DFT results

Crystal & Symmetry & Method & G [GPa] & Young's modulus E [GPa] & experiment \\
\hline
WMn$_{3}$B$_{4}$ & Pm, #6 & r2SCAN & 188 & 453 & - \\
SrMn$_{4}$O$_{8}$ & C2/m, #12 & r2SCAN & 44 & 113 & - \\
Sr$_{2}$Ge$_{2}$Se$_{5}$ & P2$_{1}$/c, #14 & r2SCAN+rVV10 & 21 & 53 & - \\
Ti$_{2}$NbSi & P4$_{2}$/n, #86 & r2SCAN & 86 & 218 & - \\
La$_{3}$RuSi$_{3}$ & C2/m, #12 & r2SCAN & 41 & 102 & - \\
Li$_{3}$CrO$_{4}$ & Pmn2$_{1}$, #31 & r2SCAN+U & 35 & 89 & - \\
W2FeB2 & Immm & r2SCAN & 200 & 496 & - \\
PbGa$_{2}$Br$_{4}$ & Cmmm, #65 & r2SCAN+rVV10 & 7 & 18 & - \\
Ni4CuGa3 & P4/mmm & r2SCAN & 50 & 137 & - \\
La3Ta2N6 & I4/mmm & r2SCAN & 91 & 231 & - \\
Ba2VSi2O8 & P4bm & r2SCAN+U & 44 & 114 & - \\
SrCu$_{3}$Sn$_{4}$O$_{12}$ & Im-3, #204 & r2SCAN+U & 99 & 254 & - \\
Y$_{13}$Co$_{2}$ & C2/m, #12 & r2SCAN & 26 & 64 & - \\
LiCoMnO$_{4}$ & Imma, #74 & r2SCAN & 81 & 208 & - \\
Nb4CoSi & P4/mcc & r2SCAN & 109 & 276 & - \\
Li$_{2}$SrCl$_{4}$ & I-4, #82 & r2SCAN & 13 & 34 & - \\
MnPdGe & P-62m, #189 & r2SCAN & 36 & 99 & - \\
LiIrSn$_{4}$ & I4/mcm, #140 & r2SCAN & 56 & 136 & - \\
BaZrN$_{2}$ & P4/nmm, #129 & r2SCAN & 42 & 113 & - \\
Ag$_{2}$CdSiSe$_{3}$S & P1, #1 & r2SCAN & 13 & 36 & - \\
BaDy$_{2}$NiO$_{5}$ & Pnma, #62 & r2SCAN+U & 76 & 193 & - \\
Nd$_{2}$GaTe & Cmcm, #63 & r2SCAN & 36.4 & 91 & - \\
GeTe2 & P-3m1 & r2SCAN+rVV10 & 8 & 24 & - \\
BiIrO$_{4}$ & C2/c, #15 & r2SCAN & 67 & 166 & - \\
UZr$_{3}$Tc$_{4}$ & Pmmm, #47 & r2SCAN & 67 & 179 & - \\
BaAs$_{2}$P & P-1, #2 & r2SCAN+rVV10 & 26 & 66 & - \\
Ti$_{2}$Ni$_{3}$Zn & P-3m1, #164 & PBEsol & 52 & 142 & - \\
Bi12GeO20 & I23 & r2SCAN & 33 & 84 & shear modulus 34.95 GPa (cubic, single crystal, 295 K, Hill average of single-crystal constants, adiabatic, resonance), Young's modulus 82 GPa \\
TiNb2C3 & P-3m1 & r2SCAN & 211 & 511 & - \\
Sr$_{4}$PbO$_{6}$ & R-3c, #167 & r2SCAN & 44 & 114 & - \\
Na$_{2}$HfSi$_{2}$O$_{7}$ & P-1, #2 & r2SCAN & 39 & 97 & - \\
chalcopyrite ZnSiP$_{2}$ & - & r2SCAN & 60 & 148 & - \\